1. ordered HgSe0.5Te0.5 (No. 115), (100) facet, 15.7 Å thick: Stillinger-Weber (force field) surface energy 0.46 J/m2